Computed values

ordered Al₀.₂₅Ga₀.₇₅P₀.₅As₀.₂₅Sb₀.₂₅ in Pmm2 was studied in PBEsol+D3(BJ)-ATM+SOC, where its calculated band gap equals 0.48 eV.
Nb4Mo in I4/m (+1% biaxial strain in the (001) plane) was studied in HSE06, where its calculated band gap equals 0.00 eV.
MgGe2S2Se in Immm was studied in LAK, where its calculated band gap equals 1.04 eV.
CuInSnTe3Se in P1 was studied in HSE06, where its calculated band gap equals 1.12 eV.
CsHS in P21/m (on the lattice of CsHSe) was studied in HSE06, where its calculated band gap equals 4.05 eV.
Within GW (G₀W₀@HSE06), Al₂MgSe₄ in I4̄2m is found to have a calculated band gap of 3.84 eV.
Zn₂BeTe₃ in P3m1 was studied in AK13, where its calculated band gap equals 2.69 eV.
Experimentally, BAs (F-43m) has a band gap of 1.8 eV (approximate value). cubic BAs in F-43m was studied in GLLB-SC, where its calculated band gap equals 1.73 eV.